First-principles data

formula & space group & experiment & theory & remark & bulk modulus B [GPa] \\
\hline
Fe2RuB3 & R32 & - & PET-OMat-S (machine-learned potential) & - & 293 \\
B2 HfRu & Pm$\bar{3}$m & - & GGA-PBEsol & - & 217 \\
Ir2AgRh3Ni2Al8 & Amm2 & - & MACE-MPA-0 (machine-learned potential) & - & 183 \\
Pt6NiBi & P4/mmm & - & PET-OMat-S (machine-learned potential) & - & 184 \\
intermetallic Co$_2$AlSn$_2$ & P$\bar{3}$m1 & - & GGA-PBEsol & - & 139 \\
intermetallic SrMg$_6$Zn$_4$ & P$\bar{6}$m2 & - & MACE-MPA-0 (machine-learned potential) & - & 38 \\
lithium sulphide & P6$_3$/mmc & Li2S (Fm-3m): bulk modulus = 52 GPa & r²SCAN & - & 40 \\
La3Cu2Cd4 & C2/m & - & GGA-PBEsol & - & 58 \\
CrFeCo4Al2 & R-3m & - & r²SCAN & - & 206 \\
molybdenum nitride Mo$_4$N$_3$ & C2/m & - & PET-MAD-S 1.6 (machine-learned potential) & - & 290 \\
calcium nickel silicide CaNiSi$_2$ & P6$_3$/mmc & - & r²SCAN & - & 91 \\
Ag5Cu & P4/mmm & - & GGA-PBEsol & - & 124 \\
intermetallic TaCu$_3$ & Pmmn & - & EAM (force field) & doubtful: it relaxed to a cell whose proportions differ from the given one's by over 8% & 158 \\
intermetallic LiMgNiPb & F$\bar{4}$3m & - & r²SCAN & - & 69 \\
intermetallic AgIrPt$_4$Al$_8$ & P2/m & - & GGA-PBEsol & - & 165 \\
AuHSe & P-1 & - & rev-vdW-DF2 & - & 14 \\
intermetallic V$_5$CuCo$_4$ & P4/mmm & - & PET-OMat-S (machine-learned potential) & - & 193 \\
intermetallic PtAg$_3$ & I4/mmm & - & r²SCAN & - & 136 \\
chromium molybdenum carbide CrMoC$_2$ & P$\bar{6}$m2 & - & HSEsol & - & 405 \\
hafnium zirconium nitride HfZr$_2$N & Immm & - & GGA-PBEsol & - & 147 \\
intermetallic Co$_6$Cu & C2/m & - & EAM (force field) & - & 170 \\
FeCoNi4Zn2C2 & I4/mmm & - & HSE & - & 225 \\
PbGe14Si & P3m1 & - & PET-OMat-S (machine-learned potential) & - & 53 \\
La2NiGa4Ge2 & I4/mmm & - & MACE-MPA-0 (machine-learned potential) & - & 65 \\